Simulation summary

TM gives In2GaAs2Sb [P3m1] a volume of 28.2 Å³/atom.